{"compound": "AgHg2InS4", "space_group": "Cm", "system": "(010)-oriented surface, 6.2 Å thick film", "method": "DFT (LDA)", "remark": "doubtful: it includes the strain energy of another functional's geometry", "surface energy [J/m²]": 0.49}
{"compound": "Ca2In2Bi3", "space_group": "C2/m", "system": "(110)-oriented surface, 8.7 Å thick film", "method": "hybrid DFT (HSE06)", "remark": "doubtful: it includes the strain energy of another functional's geometry", "surface energy [J/m²]": 0.45}
{"compound": "TiSi2-type titanium digermanide", "system": "(110)-oriented surface, 6.5 Å thick film", "method": "DFT (r2SCAN)", "surface energy [J/m²]": 1.26}
{"compound": "SrPd5Bi2", "space_group": "Immm", "system": "(001)-oriented surface, 17.2 Å thick film", "method": "DFT (PBEsol)", "surface energy [J/m²]": 1.03}
{"compound": "Cs2CaClI3", "space_group": "Immm", "system": "(010)-oriented surface, 6.0 Å thick film", "method": "HSEsol", "remark": "doubtful: it includes the strain energy of another functional's geometry", "surface energy [J/m²]": 0.11}
{"compound": "W2MoN3", "space_group": "P-6m2", "system": "(11-20)-oriented surface, 4.3 Å thick film", "method": "r2SCAN+rVV10", "remark": "doubtful: it includes the strain energy of another functional's geometry", "surface energy [J/m²]": 2.49}
{"compound": "Zr4PtCu", "space_group": "P4/mmm", "system": "(110)-oriented surface, 9.3 Å thick film", "method": "MS-B86bl", "remark": "doubtful: it includes the strain energy of another functional's geometry", "surface energy [J/m²]": 1.73}
{"compound": "Ti2VGe2", "space_group": "P4/mbm", "system": "(101) surface, 10.8 Å film", "method": "rev-vdW-DF2", "remark": "doubtful: it includes the strain energy of another functional's geometry", "surface energy [J/m²]": 2.18}
{"compound": "SnZn2Sb2", "space_group": "I4cm", "system": "(100)-oriented surface, 12.5 Å thick film", "method": "PET-MAD-S 1.6 (machine-learned potential)", "surface energy [J/m²]": 0.39}
{"compound": "HfVO4", "space_group": "P21/c", "system": "(001)-oriented surface, 14.6 Å thick film", "method": "hybrid DFT (HSE06)", "remark": "doubtful: it includes the strain energy of another functional's geometry", "surface energy [J/m²]": 1.02}
{"compound": "VB3", "space_group": "R-3m", "system": "(11-20)-oriented surface, 4.4 Å thick film", "method": "PET-MAD-S 1.6 (machine-learned potential)", "surface energy [J/m²]": 3.09}
{"compound": "LaNiGe", "space_group": "P63/mmc", "system": "(11-20) surface, 4.1 Å film", "method": "DFT (LDA)", "remark": "doubtful: it includes the strain energy of another functional's geometry", "surface energy [J/m²]": 1.47}
{"compound": "MnFe4", "space_group": "R-3m", "system": "(0001)-oriented surface, 8.0 Å thick film", "method": "WC", "remark": "doubtful: it includes the strain energy of another functional's geometry", "surface energy [J/m²]": 3.43}
{"compound": "ZrAu2Ga", "space_group": "Fm-3m", "system": "(110)-oriented surface, 9.3 Å thick film", "method": "SevenNet-0 (machine-learned potential)", "surface energy [J/m²]": 0.73}
{"compound": "MnNi2Ga3", "space_group": "P4/mmm", "system": "(110)-oriented surface, 7.7 Å thick film", "method": "DFT (PBEsol)", "surface energy [J/m²]": 1.47}
{"compound": "HfCrP", "space_group": "Pnma", "system": "(001)-oriented surface, 11.2 Å thick film", "method": "PBEsol+SOC", "surface energy [J/m²]": 2.44}